Calculated properties

r2SCAN meta-GGA run on low quartz (silica), substitutional C on the O site (CO), net spin 1 μB at charge +1 and 2 μB at charge 0, in a metastable form at charge +1 (remark: one charge is never the lowest (negative U); such energies were too low in their lab check) finished: vertical emission energy for radiative electron capture at charge state +1 = 4.87 eV, vertical valence-band-to-defect transition energy, initial charge +1 = 1.74 eV
r2SCAN meta-GGA run on amorphous mixed oxide of indium, gallium and zinc in the atomic proportions 5:1:6, H atom (neighbours Zn at 1.86 Å (which has 4 O), In at 1.98 Å (4 O), In at 2.23 Å (6 O); nearest O at 2.44 and 2.57 Å) at interstitial H (charge -1; as H on metal; nearest metals Zn at 1.9 Å, In at 2.0 Å, In at 2.2 Å, Zn at 3.2 Å and Ga at 3.3 Å) (remark: such values missed their lab check, which had only other elements; a learned potential made the glass; usually not the lowest form at this charge) finished: ²H quadrupole coupling constant C_Q = 0.038 MHz, electric field gradient asymmetry parameter = 0.70
r2SCAN-D4//ωB97X-D3(BJ) run on cleavage of the AlH₃–CO bond in gas-phase AlH₃(CO) (remark: not checked against measurements) finished: dissociation energy at 0 K = 0.56 eV
PBE0-D3(BJ) run on gas-phase reaction Zn(NMe2)2 + H2S → Zn(NMe2)(SH) + HNMe2 (remark: not checked against measurements; the reactants first form a complex; the barrier from the reactants' complex may be much higher) finished: single-step enthalpy of the transition state relative to separated reactants at 298 K = -23.6 kJ/mol, entropy of activation at 298 K and 1 bar (elementary step, from separated reactants) = -141 J/(mol K)
LAK run on orthorhombic copper(II) sulfide (Cmcm, no. 63), r2SCAN structure, axes a < b < c finished: ballistic-limit conductance per cross-sectional area, current crossing the (001) plane = 0.143 ×10¹⁵ S/m², ballistic-limit conductance per cross-sectional area, current crossing the (100) plane = 0.427 ×10¹⁵ S/m², ballistic-limit conductance per cross-sectional area, current crossing the (010) plane = 0.419 ×10¹⁵ S/m², ballistic-limit conductance per cross-sectional area, current crossing the (110) plane = 0.418 ×10¹⁵ S/m², ballistic-limit conductance per cross-sectional area, current crossing the (101) plane = 0.417 ×10¹⁵ S/m², ballistic-limit conductance per cross-sectional area, current crossing the (011) plane = 0.391 ×10¹⁵ S/m²
ωB97M-V//ωB97X-D3(BJ) run on gas-phase dissociative ionization e⁻ + Co(MeCp)(CO) → Co(CO)⁺ + MeCp + 2 e⁻ (remark: not checked against measurements) finished: 0 K thermochemical threshold energy = 10.35 eV
LAK + Boltzmann transport with a constant mean free path run on Pt7Cu (Fm-3m), r2SCAN structure (remark: the same calculation in r2SCAN missed its lab check; the mean Hall coefficient's sign depends on the scattering that is assumed) finished: normal Hall coefficient at 295 K (low field, negative for n-type conduction) = 0.130 ×10⁻¹⁰ m³/C
DFT (PBEsol) run on wurtzite-type GaN with lutetium substituted on 41.7% of the cation sites, stress-free, one quasi-random Ga28Lu20N48 cell, lowest unconstrained path found for polarization reversal in 48 formula units (remark: not checked against measurements) finished: polarisation switching barrier = 64.5 meV per formula unit
ωB97X-D3(BJ) run on gaseous TaS2⁻, singlet, anion of: tantalum disulfide finished: vibrational wavenumber in the harmonic approximation (mode 1 out of 3, lowest first) = 119 1/cm, vibrational wavenumber in the harmonic approximation (mode 2 out of 3, lowest first) = 504 1/cm, vibrational wavenumber in the harmonic approximation (mode 3 out of 3, lowest first) = 514 1/cm
transition-state theory on r2SCAN+rVV10 run on amorphous SiCN:H with a hydrogen content of 21 at.% (simulation cell Si₄₆N₃₂C₂₆H₂₈), one CO molecule, at one cell's bottleneck, in a ring of 11 Si, 7 C and 4 N atoms, centred 1.87 Å from the nearest atom of the undisturbed glass, closest contact O to H 2.07 Å (remark: not checked against measurements; the glass is a bond-switching model; for the intact gas, which may also react with the glass; uncertain by an order of magnitude or more; a real film may be far more permeable) finished: log₁₀[P/(mol m⁻¹ s⁻¹ Pa⁻¹)] (that cell, dilute gas, 25 °C) = -24.2, log₁₀[P/(mol m⁻¹ s⁻¹ Pa⁻¹)] (that cell, dilute gas, 200 °C) = -20.8, log₁₀[P/(mol m⁻¹ s⁻¹ Pa⁻¹)] (that cell, dilute gas, 400 °C) = -19.1
transition-state theory on optB88-vdW//r2SCAN+rVV10 (no better than guessing on published processes) run on bare TiN(100) substrate compared with an amorphous Si₃N₄ substrate exposing 4.3 NH₂ and 4.3 NH sites per nm², initial uptake of bis(cyclopentadienyl)ruthenium after the inhibitor aniline (100 Pa; a full layer wherever it stays), precursor at 10 Pa (remark: r2SCAN+rVV10 missed its lab check on sticking probabilities; first steps on ideal surfaces, not a film's selectivity; one patch of a glass that a learned potential made; the slab has a lower form; this approach missed its lab check on selectivity; uptake on TiN(100) may be too low) finished: orders of magnitude in uptake-rate ratio, TiN(100) over Si₃N₄, at 150 °C = -18.7, orders of magnitude in uptake-rate ratio, TiN(100) over Si₃N₄, at 250 °C = -14.9, orders of magnitude in uptake-rate ratio, TiN(100) over Si₃N₄, at 350 °C = -12.4
optB86b-vdW on r2SCAN geometries run on HfN (hafnium nitride) (Fm-3m, no. 225), substitutional Mo on the Hf site (MoHf), rich limits set by the pure elements or spontaneous vacancies, ignoring other compounds (remark: not checked against measurements) finished: solution energy of Mo under Hf-rich conditions, relative to bulk Mo = 2.44 eV, solution energy of Mo under N-rich conditions, relative to bulk Mo = 0.78 eV